VZnAl2 (I-4m2) by PET-OMAD-S (machine-learned potential) → G_Hill 81.08 GPa, Hill-averaged Young's modulus 199.3 GPa, C11 199.3 GPa, C12 116.9 GPa, C13 64.58 GPa, C33 215.6 GPa
Cs2MnCdBr6 (P-6m2), 2 + 2 superlattice by DFT (r2SCAN) (remark: not the ground state) → net spin moment 0.50 μ_B/atom
ZrTe (P-6m2) by r2SCAN-L → computed Eg 0.00 eV
WZ InP by MACE-MPA-0+D3(BJ) (machine-learned potential) → C44 25.90 GPa, VRH Poisson's ratio 0.320, Vickers hardness predicted by an empirical model 4.221 GPa, vL (polycrystal) 4.752 km/s, vt (polycrystal) 2.445 km/s, Debye temperature (elastic) 275.6 K; vs experiment: InP (F-43m): longitudinal speed of sound 5.13 km/s, Debye temperature 420 K; InP (zincblende, F-43m): Poisson's ratio 0.369 (single crystal, 300 K, stress and transverse strain within {111} plane, from measured elastic constants, ultrasonic wave velocities), Knoop hardness 535 kgf/mm² (300 K), transverse speed of sound 3.1 km/s (300 K)
AlCoNiYZr (Pmm2), 1:1 superlattice by DFT-LDA → density of states N(E) averaged over approximately EF ± 0.4 eV 0.962 states/eV per atom
GeNa2O3 (Cmc21) by G0W0+BSE → lowest direct exciton binding energy 1.131 eV, lowest bright exciton energy 5.564 eV, refractive index n at 589 nm with electron-hole interaction 1.629; vs experiment: refractive index 1.59 (orthorhombic, at 589 nm)
Cr2Se2Te2Ti (Cm), 1:1 superlattice by PET-OMat-S (machine-learned potential) → Debye temperature (elastic) 268.4 K
HfPdNiZn intermetallic (F-43m) by MS2 → density of states N(E) averaged over approximately EF ± 0.4 eV 0.623 states/eV per atom
Rb2ZrI3Br3 (R3m), 1 + 1 superlattice by PET-OMat-S (machine-learned potential) → formation enthalpy -1.56 eV per atom
CsPbAs (cesium lead arsenide) (R3m) by LAK → electron band mass 0.98 m₀
Nb2RuPt3 intermetallic (R-3m) by PET-OMat-S (machine-learned potential) → C44 102.3 GPa, frequency of the highest optical mode at Γ in the computed cell 305.0 1/cm, VRH Poisson's ratio 0.295, vL (polycrystal) 5.096 km/s, vt (polycrystal) 2.748 km/s, Debye temperature (elastic) 358.4 K
CCa6Mg2N (P4/mmm), 2:2 superlattice by DFT (r2SCAN) → cell volume per atom 26.3 Å³/atom
AgAsGa3PSe2 (Pmm2), 1:1 superlattice by hybrid DFT (HSE06) → cell volume per atom 23.3 Å³/atom
AgAuCdCuSc4 (R3m), 1:1 superlattice by HSE12s → density of states N(E) averaged over approximately EF ± 0.4 eV 0.560 states/eV per atom
PbMgSnTe3 (lead magnesium tin telluride) (P3m1) by DFT (r2SCAN) (remark: doubtful: it includes the strain energy of another functional's geometry) → formation enthalpy -0.55 eV per atom
Sr2FeCuO4 (strontium iron copper oxide) (Amm2), 1:1 superlattice by DFT (r2SCAN) → average distance from Fe to its 4 nearest neighbors 1.933 Å
CoFeHf2Ni2Zr2 (Amm2), 1:1 superlattice by HISS → density of states N(E) averaged over approximately EF ± 0.4 eV 0.564 states/eV per atom
Pb2SSe (R-3m), 2:2 superlattice by hybrid DFT (HSE06) → formation enthalpy -0.58 eV per atom
Cd3Zn3SeSTe4 (Pm), 1 + 1 superlattice by DFT (PBEsol) → formation enthalpy -0.43 eV per atom
Hf4In intermetallic (Immm) by DFT (r2SCAN) → crystallographic density Dx 12.46 g cm⁻³, ⟨dNN⟩ 3.067 Å, unit cell dimension a 3.277 Å, b lattice parameter 4.304 Å, unit cell dimension c 15.66 Å, average distance from Hf to its 12 nearest neighbors 3.149 Å
As4BeHgSi2 (I-4) by EV93 → electron band mass 0.29 m₀
TiS (titanium sulfide) (P-6m2) by PBEsol+DMFT → largest long-lived d-shell local moment in the paramagnetic state 0.057 Bohr magnetons, maximum instantaneous local moment of a d shell 1.580 Bohr magnetons, QP mass enhancement 1.192
BaWNiAs2 (barium tungsten nickel arsenide) (I-4m2) by DFT (PBEsol) → cell volume per atom 20.8 Å³/atom
LaCuHg2 intermetallic (Cmcm) by hybrid DFT (HSE06) → cell volume per atom 23.9 Å³/atom